{"compound": "Y₂AsBi", "space_group": "#123", "method": "MS-B86bl", "density of states within about 0.2 eV of the Fermi level [states/eV per atom]": 0.102}
{"compound": "Cd₂Al", "space_group": "#71", "method": "DFT-r2SCAN", "density of states within about 0.2 eV of the Fermi level [states/eV per atom]": 0.317, "mean Fermi velocity [10⁵ m/s]": 13.04, "shear modulus (Hill average) [GPa]": 10.61, "Young's modulus (Hill average) [GPa]": 29.78, "Poisson's ratio (Hill average)": 0.404, "longitudinal speed of sound in a polycrystal [km/s]": 3.086}
{"compound": "ZrVNbSb", "space_group": "#139", "method": "HISS", "density of states within about 0.2 eV of the Fermi level [states/eV per atom]": 0.388}
{"compound": "Zr₃TiNb₂Ge₄", "space_group": "#38", "method": "optB88-vdW", "density of states within about 0.2 eV of the Fermi level [states/eV per atom]": 0.482}
{"compound": "CuIn₅", "space_group": "#123", "method": "DFT (LDA)", "remark": "doubtful", "density of states within about 0.2 eV of the Fermi level [states/eV per atom]": 0.431}
{"compound": "Ag2AuSn", "space_group": "P4/mmm", "method": "WC", "density of states within about 0.2 eV of the Fermi level [states/eV per atom]": 0.315, "mean Fermi velocity [10⁵ m/s]": 11.10}
{"compound": "In2PSb", "space_group": "P-4m2", "system": "at 6 GPa", "method": "DFT (LDA)", "density of states within about 0.2 eV of the Fermi level [states/eV per atom]": 0.365, "mean Fermi velocity [10⁵ m/s]": 10.31}
{"compound": "NbPt₃", "space_group": "#59", "system": "-0.5% biaxial strain in the (001) plane", "method": "DFT-PBEsol", "density of states within about 0.2 eV of the Fermi level [states/eV per atom]": 0.603, "energy relative to the unstrained cell [meV/atom]": 1.247, "mean in-plane stress, positive in tension [GPa]": -2.448}
{"compound": "FeCo₂Ni", "space_group": "#119", "method": "rMS-RPBEl", "density of states within about 0.2 eV of the Fermi level [states/eV per atom]": 0.711, "mean Fermi velocity [10⁵ m/s]": 3.882, "spin polarisation near the Fermi level [%]": -58.94, "largest spin moment on one atom [μB]": 2.731}
{"compound": "ZnGeSe", "space_group": "#156", "method": "DFT (LDA)", "density of states within about 0.2 eV of the Fermi level [states/eV per atom]": 0.312, "mean Fermi velocity [10⁵ m/s]": 8.269, "shear modulus (Hill average) [GPa]": 35.97, "Young's modulus (Hill average) [GPa]": 92.00, "elastic constant C11 [GPa]": 112.8, "elastic constant C12 [GPa]": 31.53}
{"compound": "PtCoGeSi", "space_group": "#6", "method": "SCAN", "density of states within about 0.2 eV of the Fermi level [states/eV per atom]": 0.202}
{"compound": "MnFe5CoNi", "space_group": "Immm", "system": "-3% biaxial strain in the (001) plane", "method": "DFT-PBEsol", "density of states within about 0.2 eV of the Fermi level [states/eV per atom]": 1.235, "spin polarisation near the Fermi level [%]": -3.93, "largest spin moment on one atom [μB]": 2.354, "mean in-plane stress, positive in tension [GPa]": -5.310}
{"compound": "Co₃Si", "space_group": "#194", "system": "+2% uniaxial strain along [0001]", "method": "DFT-HSE06", "density of states within about 0.2 eV of the Fermi level [states/eV per atom]": 0.489, "energy relative to the unstrained cell [meV/atom]": 5.598, "uniaxial stress, positive in tension [GPa]": 9.105}
{"compound": "V2InO6", "space_group": "C2/m", "method": "PBEsol+SOC", "density of states within about 0.2 eV of the Fermi level [states/eV per atom]": 0.360, "largest spin moment on one atom [μB]": 0.499, "largest orbital moment on one atom, in size [μB]": 0.009}
{"compound": "Ag₃Pd₅", "space_group": "#12", "system": "C2/m order with 46% unlike pairs", "method": "DFT-PBEsol", "density of states within about 0.2 eV of the Fermi level [states/eV per atom]": 0.878, "energy relative to the Imm2 order [meV/atom]": -10.60}
{"compound": "SrCu₂O₃", "space_group": "#65", "method": "MVS", "density of states within about 0.2 eV of the Fermi level [states/eV per atom]": 0.301}
{"compound": "SrMgAg₂Ga₂", "space_group": "#164", "method": "DFT-HSE06", "density of states within about 0.2 eV of the Fermi level [states/eV per atom]": 0.322}
{"compound": "NpRh₂Ge₂", "space_group": "#139", "method": "r2SCAN-L", "density of states within about 0.2 eV of the Fermi level [states/eV per atom]": 0.684, "spin polarisation near the Fermi level [%]": 33.14, "largest spin moment on one atom [μB]": 3.835}
{"compound": "MgPd₃Cu₂", "space_group": "#164", "system": "+4.5% biaxial strain in the (10-10) plane", "method": "AM05", "remark": "doubtful: the k-mesh, or the interpolation on it, may be too coarse", "density of states within about 0.2 eV of the Fermi level [states/eV per atom]": 0.243}
{"compound": "Mg₄NiSTe₄", "space_group": "#82", "method": "DFT-r2SCAN", "density of states within about 0.2 eV of the Fermi level [states/eV per atom]": 0.434, "spin polarisation near the Fermi level [%]": -99.95, "largest spin moment on one atom [μB]": 1.233}
{"compound": "Sc₄AuAg₂Cd", "space_group": "#166", "system": "+2% uniaxial strain along [0001]", "method": "DFT-PBEsol", "density of states within about 0.2 eV of the Fermi level [states/eV per atom]": 0.897, "energy relative to the unstrained cell [meV/atom]": 3.355, "uniaxial stress, positive in tension [GPa]": 2.575}
{"compound": "NdPd₂Sn₂", "space_group": "#139", "system": "-3% uniaxial strain along [100]", "method": "DFT-PBEsol", "remark": "doubtful", "density of states within about 0.2 eV of the Fermi level [states/eV per atom]": 2.047, "spin polarisation near the Fermi level [%]": 68.16}
{"compound": "MoPt3", "space_group": "R-3m", "method": "r2SCAN+rVV10", "density of states within about 0.2 eV of the Fermi level [states/eV per atom]": 0.803, "mean Fermi velocity [10⁵ m/s]": 5.348}
{"compound": "RhCo₃C", "space_group": "#221", "system": "on the lattice of RhCo3N", "method": "DFT-HSE06", "density of states within about 0.2 eV of the Fermi level [states/eV per atom]": 0.267, "spin polarisation near the Fermi level [%]": -36.28, "largest spin moment on one atom [μB]": 2.019}